Q: What does LDA give for monoclinic Ga₂Si₂O₇ in No. 14?
A: The calculated minimum direct energy gap is 3.742 eV.

Q: What does HSE12 give for 1T-calcium iodide?
A: The calculated minimum direct energy gap is 5.510 eV.

Q: What does HSE06 give for a (112̄0)-oriented rhombohedral CdInPS surface in No. 160 (t_film = 4.1 Å)?
A: The calculated minimum direct energy gap is 2.876 eV.

Task: estimate the HSE12s result for a (100)-oriented tetragonal AlBN₂ surface in No. 115 (t_film = 7.0 Å).
Answer: calculated minimum direct energy gap 3.792 eV

Q: What does HSE06 give for a (110)-oriented tetragonal Pb₄SnSeTe₄ surface in No. 107 (t_film = 6.4 Å)?
A: The calculated minimum direct energy gap is 1.241 eV.

Q: What does HSE06 give for a (112̄0)-oriented rhombohedral SrSn₂As₂ surface in No. 166 (t_film = 4.2 Å)?
A: The calculated minimum direct energy gap is 0.503 eV.

Task: estimate the optPBE-vdW result for a (101̄1)-oriented trigonal BaZn₂Bi₂ surface in No. 164 (t_film = 3.6 Å) (remark: doubtful: the gap is so narrow that the bands may be crossed or inverted).
Answer: calculated minimum direct energy gap 0.315 eV

Q: What does HSE06 give for Ga2PBi in I-42d?
A: The calculated minimum direct energy gap is 0.462 eV.

Q: What does HSE06+D3 give for ZrTiS4 in P2/m?
A: The calculated minimum direct energy gap is 1.288 eV and the hole effective mass mh* harmonically averaged over directions is 0.316 m_0.

Task: estimate the r2SCAN+D3(BJ) result for rhombohedral SbAt₃ in No. 148.
Answer: calculated minimum direct energy gap 1.756 eV

Q: What does LDA give for the (11-20) surface of K2Na2HgAs2 in R-3m (10.6 Å film)?
A: The calculated minimum direct energy gap is 0.516 eV.

Q: What does HSE03+SOC give for a (101̄0)-oriented trigonal KRhTe₂ surface in No. 164 (t_film = 10.6 Å)?
A: The calculated minimum direct energy gap is 0.735 eV.